| crystal | case | functional | remark | energy relative to AbC AcB stacking [meV per unit cell] | interlayer spacing between the facing atomic planes [Å] |
|---|---|---|---|---|---|
| AbC CbA-stacked bilayer HfS2 with antiparallel layer orientation | +4% in-plane biaxial strain, sites labeled bottom to top, uppercase for anions and lowercase for cations | r²SCAN+rVV10 | not checked against measurements | 65.18 | 3.641 |